Simulation summary

We ran r²SCAN+rVV10 on monoclinic RhSeF [C2/m] (at a temperature of 600 K) and found that its frequency below which heat is carried in 100 nm grains (50%) is 81 cm-1 and its frequency below which heat is carried in 100 nm grains (90%) is 159 cm-1. When MgO [P63/mmc] (at 300 K) is calculated with r2SCAN, the frequency below which heat is carried in 100 nm grains (50%) is 255 cm-1 and the frequency below which heat is carried in 100 nm grains (90%) is 402 cm-1. We ran r2SCAN on La2MnCuAs2O2 [P-4m2] (at 300 K) and found that its frequency below which heat is carried in 100 nm grains (50%) is 77 cm-1 and its frequency below which heat is carried in 100 nm grains (90%) is 351 cm-1. When triclinic BaBiO(AsO4) [P-1] (at a temperature of 300 K) is calculated with r2SCAN, the frequency below which heat is carried in 100 nm grains (50%) is 42 cm-1 and the frequency below which heat is carried in 100 nm grains (90%) is 347 cm-1. We ran r2SCAN on hexagonal SrInAsO [P6_3mc] (at a temperature of 600 K) and found that its frequency below which heat is carried in 100 nm grains (50%) is 62 cm-1 and its frequency below which heat is carried in 100 nm grains (90%) is 132 cm-1. We ran r2SCAN on rhombohedral Ba3Pt2O9 [R-3c] (at a temperature of 300 K) and found that its frequency below which heat is carried in 100 nm grains (50%) is 55 cm-1 and its frequency below which heat is carried in 100 nm grains (90%) is 117 cm-1. When triclinic In4Sn3O12 [P1] (at a temperature of 300 K) is calculated with r2SCAN, the frequency below which heat is carried in 100 nm grains (50%) is 59 cm-1 and the frequency below which heat is carried in 100 nm grains (90%) is 207 cm-1. We ran r²SCAN+rVV10 on tetragonal AgCuAl2Te4 [I-42m] (at a temperature of 300 K) and found that its frequency below which heat is carried in 100 nm grains (50%) is 54 cm-1 and its frequency below which heat is carried in 100 nm grains (90%) is 119 cm-1. We ran r2SCAN on tetragonal Ag2MgSiS4 [I-42m] (at a temperature of 300 K) and found that its frequency below which heat is carried in 100 nm grains (50%) is 82 cm-1 and its frequency below which heat is carried in 100 nm grains (90%) is 263 cm-1. We ran r²SCAN+rVV10 on tetragonal MgMnGa4Se8 [P-4] (at a temperature of 300 K) and found that its frequency below which heat is carried in 100 nm grains (50%) is 46 cm-1 and its frequency below which heat is carried in 100 nm grains (90%) is 92 cm-1. We ran r²SCAN+U on hexagonal Ca2Mo3O8 [P6_3mc] (at a temperature of 300 K) and found that its frequency below which heat is carried in 100 nm grains (50%) is 73 cm-1 and its frequency below which heat is carried in 100 nm grains (90%) is 218 cm-1. We ran r2SCAN on La3GaO6 [Cmc21] (at 300 K) and found that its frequency below which heat is carried in 100 nm grains (50%) is 56 cm-1 and its frequency below which heat is carried in 100 nm grains (90%) is 183 cm-1. We ran r2SCAN on PbMgF6 [R-3] (at 300 K) and found that its frequency below which heat is carried in 100 nm grains (50%) is 56 cm-1 and its frequency below which heat is carried in 100 nm grains (90%) is 167 cm-1. When NaNbO3 [Pna21] (at 300 K) is calculated with r2SCAN, the frequency below which heat is carried in 100 nm grains (50%) is 97 cm-1 and the frequency below which heat is carried in 100 nm grains (90%) is 359 cm-1. When tetragonal CrMoSiO6 [P4_2nm] (at a temperature of 300 K) is calculated with r²SCAN+U, the frequency below which heat is carried in 100 nm grains (50%) is 147 cm-1 and the frequency below which heat is carried in 100 nm grains (90%) is 311 cm-1. We ran r²SCAN+rVV10 on monoclinic BaSn3S6 [P2_1/m] (at a temperature of 300 K) and found that its frequency below which heat is carried in 100 nm grains (50%) is 41 cm-1 and its frequency below which heat is carried in 100 nm grains (90%) is 118 cm-1.